Computed values

ordered Ba$_{0.5}$Ca$_{0.5}$PdAs [P-3m1]
functional: DFT-r2SCAN
Ba 5d partial density of states at the Fermi level per eV per Ba atom: 0.30
Ca 3d partial density of states at the Fermi level per eV per Ca atom: 0.28
Pd 4d partial density of states at the Fermi level per eV per Pd atom: 0.58
As 4s partial density of states at the Fermi level per eV per As atom: 0.021
As 4p partial density of states at the Fermi level per eV per As atom: 0.98